DFT (LDA) gives MgPdO$_2$ (10-10) (space group No. 166) (thickness t = 3.5 Å) a work function of 5.18 eV.